Compound  Case  Method  Remark  ¹⁷O quadrupolar coupling constant C_Q [MHz]
amorphous InGaZnO4 (cooled at 3 K/ps)  O atom (bonded to 1 In, 1 Ga and 2 Zn; 3.04 Å from the defect) at an O vacancy (charge 0; the missing O was bonded to 1 Ga and 2 Zn; nearest metals Ga at 1.4 Å, Zn at 1.8 Å, Zn at 1.9 Å, Ga at 2.9 Å and Ga at 3.0 Å)  LAK on r2SCAN geometries  such values missed their lab check; a learned potential made the glass  -0.70